DFT results

## O2 on 1/4 ML O/Re(0001)
r2SCAN (VASP, free layers: 2, k points: 12, layers: 4) results
O2 dissociation barrier height: 0.00 eV
E_ads(O2, dissociative): -6.82 eV

## O2 on O-precovered Rh(111) (θO = 3/8 ML, O away from the pair)
HSE06 (VASP, layers: 4) results
O2 dissociation barrier height: 0.00 eV
E_ads(O2, dissociative): -2.27 eV
initial work function before O2 adsorbs: 6.35 eV

## O2 on O-precovered Os(0001) (θO = 3/8 ML, O away from the pair)
r2SCAN (our DFT code) results
O2 dissociation barrier height: 0.00 eV
E_ads(O2, dissociative): -4.05 eV
initial work function before O2 adsorbs: 5.47 eV

## O2 on the (110) face of niobium with 3/8 of a monolayer of O adatoms at sites neighboring the pair
the mean of r2SCAN and BEEF-vdW results
O2 dissociation barrier height: 0.00 eV
E_ads(O2, dissociative): -9.09 eV
initial work function before O2 adsorbs: 4.69 eV